Simulation summary

fluorite-type AuIn2, Bi dopant on an In site (BiIn), 1/16 substitution
functional: r2SCAN meta-GGA
lattice constant a: 6.608 Å
average bond length at the dopant site (4 nearest neighbors): 2.934 Å
atomic volume change ΔΩ/Ω0: 1.982 %

Cd5HgSSe5 (R3), neutral vacancy on the Se sublattice (VSe) (site 3 of 3), 24-atom supercell
functional: r²SCANh
computed largest eigenvalue gap in the neighborhood of the Fermi level: 1.389 eV
computed energy gap between occupied and unoccupied states: 1.389 eV

GeO4Sr2(010) (Fddd), 7.8 Å thick film
functional: r2SCAN meta-GGA
E_vac − E_VBM: 5.6 eV

Nb4PtTa5, thin film exposing the (110) face, ~9 Å slab cut parallel to the {110} planes of the cubic parent structure
functional: DFT (PBEsol)
WF: 4.7 eV